First-principles data

r²SCAN+D4 gives MgCdZn2S4 [Cm] an average high-frequency dielectric constant of 4.986 and a n∞ (orientational average) of 2.233.